Relaxed structures from a DFT study of the reaction H(g) + NH2* → NH* + H2(g) (abstraction by a radical) at a surface Si atom on otherwise H-covered 4H-SiC(0001)

They can include metastable forms and reference structures, such as a clean host or a free molecule. Learned potentials proposed many of the starting structures, and made any amorphous part.

A slab (C48H24NSi48, net moment 1 μB), relaxed in r2SCAN+rVV10 with the first 36 atoms held:
121
Lattice="10.6518 0 0 -5.3259 9.2247 0 0 0 25" pbc="T T F"
H 1.775 0 6
H 7.101 0 6
H -0.888 1.538 6
H 4.438 1.538 6
H 1.775 3.075 6
H 7.101 3.075 6
H -0.888 4.612 6
H 4.438 4.612 6
H -3.551 6.15 6
H 1.775 6.15 6
H -0.888 7.687 6
H 4.438 7.687 6
C 1.775 0 7.08
C 7.101 0 7.08
C -0.888 1.538 7.08
C 4.438 1.538 7.08
C 1.775 3.075 7.08
C 7.101 3.075 7.08
C -0.888 4.612 7.08
C 4.438 4.612 7.08
C -3.551 6.15 7.08
C 1.775 6.15 7.08
C -0.888 7.687 7.08
C 4.438 7.687 7.08
Si 3.551 0 7.707
Si 8.876 0 7.707
Si 0.888 1.538 7.707
Si 6.214 1.538 7.707
Si -1.775 3.075 7.707
Si 3.551 3.075 7.707
Si 0.888 4.612 7.707
Si 6.214 4.612 7.707
Si -1.775 6.15 7.707
Si 3.551 6.15 7.707
Si -4.438 7.687 7.707
Si 0.888 7.687 7.707
C 3.551 0 9.589
C 8.877 0 9.588
C 0.888 1.538 9.588
C 6.214 1.538 9.589
C -1.775 3.075 9.588
C 3.551 3.075 9.589
C 0.888 4.612 9.588
C 6.214 4.612 9.588
C -1.775 6.15 9.588
C 3.551 6.15 9.588
C -4.438 7.687 9.589
C 0.888 7.688 9.588
Si 0.001 0.001 10.223
Si 5.326 0 10.223
Si 2.663 1.537 10.224
Si 7.989 1.537 10.222
Si 0 3.075 10.223
Si 5.326 3.075 10.223
Si -2.663 4.612 10.222
Si 2.664 4.612 10.223
Si 5.326 6.15 10.222
Si 0 6.15 10.221
Si -2.662 7.688 10.223
Si 2.663 7.687 10.222
C 0.001 0.001 12.113
C 5.326 0 12.112
C 2.663 1.537 12.115
C 7.99 1.537 12.111
C 0.001 3.074 12.112
C 5.325 3.075 12.114
C -2.663 4.612 12.112
C 2.664 4.612 12.113
C 5.326 6.149 12.111
C 0 6.15 12.11
C -2.662 7.688 12.113
C 2.664 7.687 12.112
Si 3.551 0 12.745
Si 8.877 0 12.74
Si 0.888 1.537 12.744
Si 6.215 1.537 12.74
Si -1.775 3.074 12.74
Si 3.55 3.074 12.743
Si 0.887 4.613 12.737
Si 6.214 4.613 12.74
Si 3.552 6.149 12.739
Si -1.775 6.15 12.74
Si -4.438 7.687 12.74
Si 0.888 7.688 12.739
C 3.552 0 14.631
C 8.878 0 14.625
C 0.89 1.538 14.631
C 6.216 1.537 14.621
C -1.774 3.075 14.625
C 3.554 3.073 14.635
C 0.888 4.612 14.62
C 6.214 4.612 14.625
C -1.775 6.15 14.625
C 3.552 6.149 14.624
C -4.438 7.686 14.62
C 0.888 7.688 14.623
Si 7.103 0.001 15.242
Si -0.887 1.538 15.247
Si 1.773 3.077 15.245
Si 7.102 3.074 15.242
Si -0.887 4.612 15.238
Si 4.441 4.615 15.246
Si -3.551 6.151 15.242
Si 1.776 6.15 15.235
Si -0.887 7.687 15.245
Si 4.441 7.688 15.242
Si 4.445 1.532 15.256
Si -3.55 9.22 15.256
H 7.101 0 16.733
H 4.485 1.52 16.742
H 9.755 1.539 16.738
H 7.101 3.073 16.733
H -0.882 4.611 16.731
H 4.446 4.624 16.738
H -3.551 6.152 16.733
H 1.775 6.154 16.728
H -0.882 7.68 16.736
H 4.441 7.686 16.733
H -3.558 9.177 16.741
N 1.864 2.933 16.978
H 1.707 3.773 17.536
